Dy2O3 (space group Ia-3, No. 206), substitutional boron impurity at the dysprosium site, on the 8a site with 6 O neighbours at a mean 2.28 Å
functional: DD-RSH-CAM
remark: this charge state isn't settled
dNN(B–O) at q = 0: 1.37 Å
off-center displacement of B (charge state 0): 1.20 Å
dNN(B–O) at q = -1: 1.36 Å
off-center displacement of B (charge state -1): 1.22 Å
dNN(B–O) at q = -2: 1.36 Å
off-center displacement of B (charge state -2): 1.23 Å

rutile GeO2 (space group P42/mnm, No. 136), substitutional boron impurity at the oxygen site
functional: HSE06 hybrid DFT
dNN(B–O) at q = +1: 1.46 Å
off-center displacement of B (charge state +1): 1.95 Å
dNN(B–Ge) at q = -1: 1.94 Å
off-center displacement of B (charge state -1): 0.06 Å

LiNbO3-type LiTaO3, interstitial boron atom
functional: r2SCAN meta-GGA
dNN(B–O) at q = +3: 1.36 Å
dNN(B–O) at q = +1: 1.49 Å
dNN(B–O) at q = -1: 1.40 Å

tetragonal BaTiO3 (space group P4mm, No. 99), interstitial boron atom
functional: r2SCAN meta-GGA
remark: the perfect host is probably unstable at 0 K
dNN(B–O) at q = +3: 1.37 Å

rhombohedral YOF (space group R-3m), B on F's site
functional: DD-RSH-CAM
dNN(B–O) at q = +4: 1.37 Å
off-center displacement of B (charge state +4): 1.52 Å
dNN(B–O) at q = +2: 1.39 Å
off-center displacement of B (charge state +2): 0.89 Å
dNN(B–O) at q = +1: 1.34 Å
off-center displacement of B (charge state +1): 0.91 Å

ZnInGaO4 (space group R3m, No. 160), substitutional boron impurity at the gallium site
functional: HSE06 hybrid DFT
dNN(B–O) at q = +2: 1.45 Å
off-center displacement of B (charge state +2): 0.50 Å
dNN(B–O) at q = +1: 1.48 Å
off-center displacement of B (charge state +1): 0.45 Å
dNN(B–O) at q = 0: 1.48 Å
off-center displacement of B (charge state 0): 0.44 Å

cubic In2O3, substitutional boron impurity at the oxygen site
functional: r2SCAN meta-GGA
dNN(B–O) at q = +5: 1.47 Å
off-center displacement of B (charge state +5): 2.56 Å
dNN(B–O) at q = +4: 1.47 Å
off-center displacement of B (charge state +4): 2.60 Å
dNN(B–O) at q = +3: 1.48 Å
off-center displacement of B (charge state +3): 2.65 Å

YAG (Y3Al5O12) (space group Ia-3d, No. 230), interstitial boron atom
functional: r2SCAN meta-GGA
dNN(B–O) at q = +3: 1.47 Å
dNN(B–O) at q = +1: 1.37 Å
dNN(B–O) at q = 0: 1.40 Å

hafnon (HfSiO4), substitutional boron impurity at the oxygen site
functional: r2SCAN meta-GGA
dNN(B–O) at q = +1: 1.59 Å
off-center displacement of B (charge state +1): 1.27 Å
dNN(B–O) at q = 0: 1.61 Å
off-center displacement of B (charge state 0): 0.77 Å
dNN(B–Si) at q = -1: 1.82 Å
off-center displacement of B (charge state -1): 0.17 Å

t-HfO2, substitutional boron impurity at the oxygen site
functional: HSE06 hybrid DFT
dNN(B–O) at q = +5: 1.47 Å
off-center displacement of B (charge state +5): 2.20 Å
dNN(B–Hf) at q = -3: 2.10 Å
off-center displacement of B (charge state -3): 0.24 Å

wurtzite BeO (space group P63mc), B on Be's site
functional: HSE06 hybrid DFT
dNN(B–O) at q = +1: 1.50 Å
off-center displacement of B (charge state +1): 0.01 Å
dNN(B–O) at q = -1: 1.52 Å
off-center displacement of B (charge state -1): 0.78 Å

MgAl2O4 spinel (space group Fd-3m, No. 227), substitutional boron impurity at the aluminum site
functional: DD-RSH-CAM
remark: this charge state isn't settled
dNN(B–O) at q = +4: 1.43 Å
off-center displacement of B (charge state +4): 0.77 Å
dNN(B–O) at q = +3: 1.47 Å
off-center displacement of B (charge state +3): 0.63 Å
dNN(B–O) at q = +1: 1.38 Å
off-center displacement of B (charge state +1): 0.94 Å

α-Ga2O3, interstitial boron atom
functional: HSE06 hybrid DFT
dNN(B–O) at q = +3: 1.39 Å
dNN(B–O) at q = +1: 1.51 Å

tetragonal rutile SnO2, substitutional boron impurity at the tin site
functional: DD-RSH-CAM
dNN(B–O) at q = -1: 1.40 Å
off-center displacement of B (charge state -1): 1.19 Å

sinoite (Si2ON2), substitutional boron impurity at the silicon site
functional: r2SCAN meta-GGA
dNN(B–O) at q = 0: 1.46 Å
off-center displacement of B (charge state 0): 0.10 Å

HfZrO4 (space group P-1, No. 2), substitutional boron impurity at the hafnium site, an ordered alloy
functional: HSE06 hybrid DFT
dNN(B–O) at q = +3: 1.39 Å
off-center displacement of B (charge state +3): 1.26 Å
dNN(B–O) at q = -1: 1.37 Å
off-center displacement of B (charge state -1): 1.28 Å

ferroelectric orthorhombic ZrO2, substitutional boron impurity at the zirconium site
functional: DD-RSH-CAM
dNN(B–O) at q = -1: 1.36 Å
off-center displacement of B (charge state -1): 1.30 Å

trigonal LiNbO3, substitutional boron impurity at the oxygen site
functional: DD-RSH-CAM
dNN(B–O) at q = -1: 1.37 Å
off-center displacement of B (charge state -1): 1.62 Å
dNN(B–Nb) at q = -3: 2.03 Å
off-center displacement of B (charge state -3): 0.69 Å

wurtzite ZnO (space group P63mc), B on O's site
functional: HSE06 hybrid DFT
remark: this charge state isn't settled
dNN(B–O) at q = +3: 1.38 Å
off-center displacement of B (charge state +3): 2.60 Å

alpha-quartz SiO2 (space group P3221), B on Si's site
functional: HSE06 hybrid DFT
dNN(B–O) at q = +3: 1.25 Å
off-center displacement of B (charge state +3): 1.19 Å
dNN(B–O) at q = 0: 1.41 Å
off-center displacement of B (charge state 0): 0.16 Å
dNN(B–O) at q = -1: 1.46 Å
off-center displacement of B (charge state -1): 0.04 Å

C-type Sc2O3, substitutional boron impurity at the oxygen site
functional: r2SCAN meta-GGA
remark: this charge state isn't settled
dNN(B–O) at q = -1: 1.54 Å
off-center displacement of B (charge state -1): 1.41 Å
dNN(B–Sc) at q = -3: 2.10 Å
off-center displacement of B (charge state -3): 0.31 Å

WO3 (space group P21/c, No. 14), substitutional boron impurity at the oxygen site, on the 4e site with 2 W neighbours at a mean 1.91 Å
functional: DD-RSH-CAM
remark: this charge state isn't settled
dNN(B–O) at q = +5: 1.34 Å
off-center displacement of B (charge state +5): 1.69 Å
dNN(B–O) at q = +4: 1.35 Å
off-center displacement of B (charge state +4): 1.84 Å